formula; symmetry; case; functional; result
Mo3Al2C; P4132; -; rev-vdW-DF2; density of states within about 0.4 eV of the Fermi energy 0.677 states/eV per atom
ScIn; P4/mmm; -; DFT-r2SCAN; density of states within about 0.4 eV of the Fermi energy 0.794 states/eV per atom
Hf₄SSe₅Te₂; P3m1; -; DFT (LDA); density of states within about 0.4 eV of the Fermi energy 0.230 states/eV per atom
C₃Hf₆N₂O; C2/m; -; DFT-r2SCAN; density of states within about 0.4 eV of the Fermi energy 0.224 states/eV per atom
Ge₂Ni₂PdTi; P4mm; Ga_Ge (next to 4 Ni, 4 Pd and 1 Ti), 1 out of 8; DFT (LDA); "density of states within about 0.4 eV of the Fermi energy 0.930 states/eV per atom; total spin moment ms of the cell 0.004 Bohr magnetons; largest local magnetic moment (spin contribution) 0.000 Bohr magnetons"
Al₅Co₃Ni₄Ti₂; P4mm; -; HSE12s; density of states within about 0.4 eV of the Fermi energy 0.344 states/eV per atom
ordered Ti₄Al₁.₅Ga₁.₅; C2/m; -; vdW-DF2; density of states within about 0.4 eV of the Fermi energy 0.644 states/eV per atom
C₃Mo₂NbW₃; P3m1; -; DFT (LDA); density of states within about 0.4 eV of the Fermi energy 0.442 states/eV per atom
IrLa₂Ni₄Sb₃; P4̄m2; V_La (q = 0), cell size N_atoms = 30; r2SCAN+rVV10; density of states within about 0.4 eV of the Fermi energy 0.908 states/eV per atom
In₄Sb₃Se; I4̄2m; V_Se (q = 0), cell size N_atoms = 32; DFT-PBEsol; density of states within about 0.4 eV of the Fermi energy 0.170 states/eV per atom
SeTa₂; P4/nmm; As_Ta (14-fold site), 1 out of 16; r2SCAN+D3(BJ); density of states within about 0.4 eV of the Fermi energy 0.537 states/eV per atom
CN₂VZr₂; P3m1; -; DFT-PBEsol; density of states within about 0.4 eV of the Fermi energy 0.422 states/eV per atom
La₂NSnY; P2/m; Zr_Y, 1 out of 6; DFT-PBEsol; density of states within about 0.4 eV of the Fermi energy 0.731 states/eV per atom
GaSn₃Zr₅; P6₃/mcm; As_Sn, 1 out of 12; DFT-PBEsol; density of states within about 0.4 eV of the Fermi energy 0.601 states/eV per atom
CuGe₄La₂Pt; C2; Zr_La (next to 4 Cu, 10 Ge and 1 Pt), 1 out of 8; r2SCAN+SOC; density of states within about 0.4 eV of the Fermi energy 0.329 states/eV per atom
CGa₄N₃Ti₈; P3̄m1; Al_Ga (site 1 of 2), x_Al = 25%; MS-PBEl; density of states within about 0.4 eV of the Fermi energy 0.402 states/eV per atom